First-principles data

Formula & Symmetry & Functional & Result & experiment \\
\hline
Co$_2$Te$_2$Y$_5$ & Cmcm & r2SCAN & elongation of the equilibrium shape 1.31; flatness of the equilibrium shape 1.32; share of the equilibrium shape on its main form of face 39 %; mean surface energy of the equilibrium shape 0.757 J/m²; formation energy of a 5 nm particle -0.613 eV per atom; sphericity of the equilibrium shape 0.86 & - \\
Ag$_6$Pd$_7$ & R-3m & r2SCAN & density 10.67 g/cm³; energy above competing phases 88 meV/atom; cohesive energy 3.51 eV/atom; states at Fermi level 0.65 per eV per atom & - \\
Ge$_3$LiP$_3$ & Pbam & r2SCAN & density 3.66 g/cm³; energy above competing phases -2 meV/atom; cohesive energy 3.56 eV/atom & - \\
tetragonal Mo$_5$Si$_3$ & - & r2SCAN & density 8.23 g/cm³; energy above competing phases -28 meV/atom; cohesive energy 5.67 eV/atom; states at Fermi level 0.50 per eV per atom & density 8.24 g/cm³ (tetragonal) \\